Calculated properties

With PBEsol, we obtain for randomly placed Ag atoms on Ru sites in Ru (P63/mmc) (3.1 per 100 lattice sites) a typical distance from Ag to the nearest Ag of 3.71 Å, a typical distance from Ag to the nearest Ru of 2.68 Å and a typical distance from Ru to the nearest Ru of 2.60 Å.
Calculations on the aqueous conversion of [Sc(SO4)2(H2O)4]⁻ (pentagonal bipyramidal, singlet, ligand bound by 3 sulfuryl O) to [Sc(SO4)2(H2O)3]⁻ (pentagonal bipyramidal, singlet, ligand bound by 4 sulfuryl O) (balanced by liquid water; ligand, in any protonation state: sulfate) with r2SCAN-D4/SMD//B3LYP-D4 with no outer waters (remark: not checked against measurements) yield a standard Gibbs energy change at 25 °C of -4.8 kJ/mol.
Calculations on the first saddle point for aqueous HF/HCl cleavage of the Si-N bond of Si(NHSiH3)F2-NHSiH3, a cluster model of SiN_x, with HF as the etchant (3 further explicit waters, etchant at 1 mol/L, its parts already together, associative path; at this point: Si-F forms and H transfer) with B3LYP-D4/C-PCM yield a Si-N distance (bond to the leaving group) of 1.794 Å, a magnitude of the imaginary frequency of 85 cm-1, a Si-F distance (forming bond) of 2.761 Å and an angle between the forming bond and the bond to the leaving group of 69 degrees.
Calculations on an O atom (bonded to 1 In and 2 Ga; 3.14 Å from the defect) at an O vacancy holding one H (charge -1; as H on metal; the missing O was bonded to 1 In, 1 Ga and 1 Zn; nearest metals Zn at 1.9 Å, Ga at 1.9 Å, In at 2.2 Å, Ga at 3.2 Å and In at 3.7 Å) in amorphous multicomponent oxide with In, Ga and Zn cations in a mole ratio of 3:2:1 with r2SCAN (remark: such values missed their lab check; a learned potential made the glass; metals trap two of the electrons, and in HSE06 such forms are almost never as stable as charge +1) yield a quadrupole coupling C_Q of ¹⁷O of 5.01 MHz and a field-gradient asymmetry η of 0.64.
Calculations on Si at the Cu(111)/Ta-terminated rock-salt TaN(111) coincidence interface (one solute atom per 0.72 nm², matched at 13:9 surface cells, rotated by 13.9°, TaN strained by -2.3% and -2.3%) with RPBE (remark: the same calculation in r2SCAN missed its lab check; an idealized interface, with no sites tried inside the TaN; the partner has distorted; the conductor would break within itself first) yield a Rice-Wang change in the work of separation per solute atom (negative if embrittling) (solute on the Cu fracture surface) of 0.32 eV.
With r2SCAN, we obtain for an extra Ag atom in amorphous W64B20N16 (relaxed from the largest voids, mean over sites) (remark: a learned potential made the glass) a Bader charge of Ag (at rest) of -0.31 e, a Bader volume of Ag (at rest) of 16.0 Å³, a magnetic moment of Ag (at rest) of 0 μB and a distance from Ag to its nearest atom (at rest) of 2.36 Å.
With r2SCAN with a full core hole, we obtain for an O atom (of a hydroxyl; neighbours Ga at 1.86 Å (which has 5 O), In at 2.11 Å (6 O); H at 1.015 Å; 1.01 Å from the defect) at interstitial H (charge +1; as a hydroxyl; nearest metals Ga at 2.3 Å, In at 2.7 Å, In at 2.7 Å, In at 2.9 Å and In at 2.9 Å) in amorphous multicomponent oxide with In, Ga and Zn cations in a mole ratio of 3:1:2 (1 eV broadening, energy scale calibrated to ZnO's measured peak) (remark: not checked against measurements; a learned potential made the glass; includes a lasting rearrangement of the glass) a peak cross-section of the O K-edge absorption (1st of 2 peaks) of 1.21 Mb and a peak cross-section of the O K-edge absorption (2nd of 2 peaks) of 0.52 Mb.
With r2SCAN on HSE06 geometries, we obtain for the P_Ge–Hf_Ge pair in α-quartz germanium dioxide (charge 0, spin 1/2, about C1 symmetry, nucleus: O with 2 Ge at 1.73 to 1.79 Å, 1.79 Å from the atom with the most spin, the higher in isotropic coupling's size of 2 such) (remark: this charge is never the stable one) a quadrupole coupling eQVzz/h of ¹⁷O of -7.68 MHz and a net spin on the atom (in its Voronoi cell) of 0.079 electrons.
Calculations on the Ti_Zr–Hf_Zr pair in monoclinic zirconia (P21/c) (charge -1, spin 1/2, about C1 symmetry, nucleus: O with 1 Hf at 2.12 Å, 1 Ti at 2.18 Å and 2 Zr at 2.23 Å, 2.18 Å from the atom with the most spin) with HSE06 yield a principal ¹⁷O hyperfine value (smallest in size) of -2.60 MHz, a principal ¹⁷O hyperfine value (middle in size) of 3.19 MHz, a principal ¹⁷O hyperfine value (largest in size) of 4.13 MHz and a core-polarization part of the isotropic ¹⁷O hyperfine coupling of 0.39 MHz.
With r2SCAN+rVV10, we obtain for the reaction O-H* + MnCp2 → O-Mn(C5H5)* + CpH (first ligand exchange) on (0001)-oriented α-Al2O3 with a hydroxylated surface, 15.3 bridge-bonded OH per nm² (1.37 nm² cell) (remark: this method missed its lab check on barriers; a higher saddle may lie on the way; a spin crossing wasn't calculated; the saddle covers only a later part of the step) an activation barrier (from the adsorbed state) of 0.96 eV and a transition-state energy (relative to the separated reactants) of -0.16 eV.
With r2SCAN, we obtain for an O atom (bonded to 3 In; 3.75 Å from the defect) at an O vacancy (charge +2; the missing O was bonded to 4 In; nearest metals In at 2.1 Å, In at 2.1 Å, In at 2.6 Å, In at 3.0 Å and In at 3.5 Å) in amorphous In2O3 (remark: such values missed their lab check; a learned potential made the glass) a quadrupole coupling C_Q of ¹⁷O of 5.20 MHz and a field-gradient asymmetry η of 0.36.
With DD-PBE0 on r2SCAN geometries, we obtain for an added Ti atom in a-SiN:H (H content 20 at.%) (charge +1, Fermi level at mid-gap, mean over cells' lowest sites) (remark: not checked against measurements; the glass is a bond-switching model) a solution energy (against a free Ti atom) of -5.10 eV.
With r2SCAN, we obtain for an O atom (bonded to 2 Ga and 1 Zn; to 1 Ga and 2 Zn without the defect; 2.46 Å from the defect) at an O vacancy holding one H (charge +1; as H on metal; the missing O was bonded to 2 In and 1 Ga; nearest metals Ga at 1.7 Å, In at 2.2 Å, In at 2.3 Å, Ga at 3.0 Å and Zn at 3.1 Å) in low-density amorphous InGaZnO4 (4.75 g/cm³) (remark: such values missed their lab check; a learned potential made the glass; the sign means little, as η is near 1) a quadrupole coupling C_Q of ¹⁷O of -4.55 MHz and a field-gradient asymmetry η of 0.96.
Calculations on the Si_Y–Ca_Y pair in cubic yttrium oxide (charge -1, spin 1/2, on the Y site with 6 O at a mean 2.28 Å and the Y site with 6 O at a mean 2.28 Å, about C1 symmetry, nucleus: O with 4 Y at 2.22 to 2.37 Å, 2.37 Å from the atom with the most spin) with DD-PBE0 on HSE06 geometries (remark: this charge is never the stable one) yield an isotropic ¹⁷O hyperfine coupling a of -17.4 MHz, an axial ¹⁷O hyperfine coupling b (A∥ = a + 2b) of -3.16 MHz, a quadrupole coupling eQVzz/h of ¹⁷O of -0.94 MHz and a net spin on the atom (in its Voronoi cell) of 0.061 electrons.
With DD-r2SCAN, we obtain for a Zn_Ga center in monoclinic gallium oxide (on the Ga site with 4 O neighbours at a mean 1.84 Å, net spin 1 μB at charge 0 and 0 μB at charge -1, in a metastable form at charge -1) (remark: the host also self-traps holes; from an extrapolated curve; such barriers missed their lab check, and real ones can be far lower) a classical capture barrier from the configuration-coordinate curves (hole capture at charge -1) of 0.11 eV.
Calculations on the band of the bend of OH bonded to two Hf (the 2nd highest in wavenumber of 4 such; one mode per cell) at the reacting site after the step O-HfCl3* + H2O → O-HfCl2(OH)* + HCl (earlier: HfCl4 binds at O-H and loses Cl as HCl) on hydroxylated monoclinic HfO2(-111), with 2.3 terminal OH and 2.3 bridging OH per nm² (1.3 nm² cell) with rev-vdW-DF2 (remark: such values missed their lab check in r2SCAN+rVV10; the product may have lower forms) yield a harmonic wavenumber of 758 cm-1.
Calculations on the etch step (*Ge)GeH(OH)2 → *GeH + Ge(OH)2(g) (Ge(OH)2 leaving) on slab of Ge(111) whose top-layer atoms are each capped with one H (1.25 nm² cell) with transition-state theory on HSE06-D3(BJ)//r2SCAN+rVV10 with a ωB97M-V cluster correction (remark: r2SCAN+rVV10 missed its lab check on barriers) yield a log10 of the rate constant of crossing the barrier in s⁻¹ (25 °C) of -20.3, a log10 of the rate constant of crossing the barrier in s⁻¹ (250 °C) of -5.8 and a log10 of the rate constant of crossing the barrier in s⁻¹ (600 °C) of 2.0.
Calculations on a freestanding [100]-oriented nanowire, 1.3 nm in diameter, of hafnium disilicide (HfSi2) (Cmcm) (30 atoms per repeat, as Hf10Si20) with r2SCAN (remark: partly reconstructed from the ideal cut) yield a density of states at the Fermi level of 0.436 states/(eV atom).
Calculations on the recoil ejection of In from the surface of clean InAs(110) surface (kick along the outward normal to the In atom, which has 3 In-As bonds to the surface and lies 0.72 Å below the highest atom, 1.57 nm² cell at 0 K, one trajectory after a recoil of 6.49 eV) with r2SCAN molecular dynamics yield a gain in potential energy (at 139.29 fs) of 3.81 eV, a gain in potential energy (at 162.51 fs) of 4.25 eV, a gain in potential energy (at 193.27 fs) of 4.69 eV and a gain in potential energy (at 227.64 fs) of 4.91 eV.
With BEEF-vdW on rev-vdW-DF2 geometries, we obtain for an ordered monolayer of the amine C18H39N (R-NH2 → RNH2*, R = octadecyl) on clean ZrN(100) surface (3.82 molecules per nm², 2 per cell) (remark: not checked against measurements) a reaction energy per molecule (from the uncoated surface and the gas, negative if favourable) of -1.80 eV and a work function of the uncoated surface of 2.71 eV.
Calculations on the gas-phase EI fragmentation WFCl4 + e⁻ → [WFCl3]⁺ + Cl + 2e⁻ with CCSD(T)//ωB97X-D3(BJ) (remark: not checked against measurements) yield a thermochemical threshold energy at 0 K of 11.23 eV.
With binary-encounter-Bethe (BEB) theory on G0W0 levels//ωB97X-D3(BJ), we obtain for gaseous In(C5Me5) (name: (pentamethylcyclopentadienyl)indium) (remark: not checked against measurements) an electron energy at the peak of the ionization cross section of 70 eV.
With DD-r2SCAN, we obtain for a Sr_La center in hexagonal lanthanum oxide (P-3m1) (net spin 1 μB at charge 0 and 0 μB at charge -1) (remark: the same atoms are lower as another defect; the host also self-traps holes; such values missed their lab check) a vertical photoionization energy (hole release from charge 0) of 2.12 eV.
With r2SCAN+rVV10//rev-vdW-DF2, we obtain for dissociation of H from adsorbed SiHOC(CH3)(CHC(CH3)(O)), leaving SiOC(CH3)(CHC(CH3)(O))* with H* also adsorbed, at Pt(111) (remark: the same calculation in rev-vdW-DF2 missed its lab check) an activation barrier from the adsorbed reactant of 0.39 eV.
With HSE06 + transition-state theory with r2SCAN prefactors, we obtain for interstitial O in amorphous In-Ga-Zn oxide (In:Ga:Zn = 4:2:3) (mean over sites) (remark: a learned potential made the glass; not checked against measurements; it may sooner change its charge at most sites; a lower hop is often missed) a log10 of the lowest-barrier hop's rate per second (charge 0, the O-O bond passes to another pair of O, at 100 °C) of -5.2, a log10 of the lowest-barrier hop's rate per second (charge 0, the O-O bond passes to another pair of O, at 250 °C) of 0.0 and a log10 of the lowest-barrier hop's rate per second (charge 0, the O-O bond passes to another pair of O, at 400 °C) of 2.9.
With LAK + defect scattering theory, we obtain for the V_Co–Mo_i pair in cobalt disilicide (CoSi2) (Fm-3m) (in a hole beside the vacant site) (remark: not checked against measurements) a residual resistivity in the dilute limit of 24.5 μΩ cm per at.%.
With PBEsol ΔSCF on r2SCAN+rVV10 geometries, we obtain for a C atom (in C7H13N2Ti; bonded to H, 2 C and Ti; one of 5 alike) of the adsorbed product of the step N-Ti(C5H5)(NMe2)2* + NH3 → N-Ti(C5H5)(NH2)(NMe2)* + HNMe2 (earlier: TiCp(NMe2)3 binds at N-H and loses NMe2 as HNMe2) on TiN(111), with a full layer of NH in the places of the next N (coverage 1.08 per nm²) (remark: its lab check passed, but had no case like this; an idealized termination; the product may have lower forms; the hole is probably overscreened in this small cell; a charge-transfer final state, so the main line may lie higher) a core-level C 1s binding energy (from the Fermi level, calibrated to one measured line) of 285.48 eV.
Calculations on gaseous SrMe2 (name: dimethylstrontium) with binary-encounter-Bethe (BEB) theory on G0W0 levels//ωB97X-D3(BJ) (remark: not checked against measurements) yield an electron-impact ionization rate coefficient (Maxwellian electrons, kT = 2 eV) of 1.7e-15 m³/s, an electron-impact ionization rate coefficient (Maxwellian electrons, kT = 3 eV) of 8.4e-15 m³/s, an electron-impact ionization rate coefficient (Maxwellian electrons, kT = 5 eV) of 3.6e-14 m³/s and an electron-impact ionization rate coefficient (Maxwellian electrons, kT = 10 eV) of 1.3e-13 m³/s.
With rev-vdW-DF2, we obtain for CH adlayer on Al-terminated Ni2Al3(10-11) (1.21 nm² cell) (remark: not checked against measurements; the surface itself rearranges) a mean formation energy per adsorbate (9.9 per nm², against CH4(g) and H2(g)) of 1.21 eV and a mean formation energy per adsorbate (10.8 per nm², against CH4(g) and H2(g)) of 1.36 eV.
Calculations on a gain peak (mostly the O-H stretch of OH bonded to Si; the lower in wavenumber of 2 such) in the infrared difference spectrum (after less before, reacting groups only, field normal to the surface, 20 cm-1 line width) of the step O-SiMe3* + Al2Me6 → O-Al2Me5* + SiMe4 (earlier: SiMe3(NMe2) binds at O-H and loses NMe2 as HNMe2) on α-cristobalite SiO2(101) surface with 4.9 single silanol groups per nm² (1.6 nm² cell) with r2SCAN+rVV10 (remark: not checked against measurements; the product may have lower forms) yield an infrared intensity gained (per cell, as that of one line of the same height) of 22 km/mol.
With r2SCAN-D4//ωB97X-D3(BJ), we obtain for an intermediate in the gas-phase ligand-exchange reaction HfF4 + BCl3 → HfClF3 + BCl2F (singlet, with both the old and the new bonds) (remark: not checked against measurements) an enthalpy at 298 K relative to the separated reactants of -49.8 kJ/mol.
With rev-vdW-DF2, we obtain for Rh_2 on fully CH3-terminated Si(111) (one CH3 on each top Si atom) (unreacted with the surface) (remark: the same calculation in r2SCAN+rVV10 missed its lab check; may include a change of the surface itself; an atom lies within the surface; the lowest form lies wholly beneath the top layer; the two forms lie at unlike depths, so it's no preference of shape) an energy of the heaped or upright form less the flat-lying form of 5.53 eV.